Simulation summary

At the r²SCAN+rVV10 level, the reaction Ga-O + HBr → Ga-Br + H-O of one molecule with one Ga-O bond in a-InGaZnO4 (reacted structure, one 1.84 Å bond chosen as representative, attacked Ga (4 O), leaving O (2 Ga, 1 Zn, at 115° and 122° to the bond)) (remark: a learned potential made the glass; other bonds change too; the molecule splits at another bond first; the attacked bond doesn't fully break) shows a QTAIM charge of the attacked Ga center of 1.91 e, a net atomic charge of the leaving O from Bader analysis of -1.29 e, a partial charge (Bader) on the molecule's Br of -0.57 e and an atoms-in-molecules (AIM) net charge of the transferred hydrogen of 0.63 e.